amorphous Hf0.85Al0.15OxNy (N/(N+O) = 0.13) by r²SCAN+rVV10 (remark: a learned potential made the glass) -> harmonic cV at 500 K 0.337 J/(g K), harmonic cV at 600 K 0.349 J/(g K)
amorphous Zn0.59Si0.21W0.2O1.61 by r²SCAN+rVV10 (remark: a learned potential made the glass) -> mass per unit volume 5.20 g/cm3
amorphous Si95Al5 oxynitride with 33% N by r²SCAN+rVV10 (remark: a learned potential made the glass) -> mass per unit volume 2.56 g/cm3
amorphous O0.6667Hf0.3333, substitutional fluorine on the oxygen site, avg. over sites by DFT-HSE06 (remark: this method missed its lab check; a learned potential made the glass; only 1 of 6 sites gave a value) -> vertical defect level above Ev, charge state -1 to 0 4.03 eV, vertical charge transition level below the CBM, charge -1 to 0 1.58 eV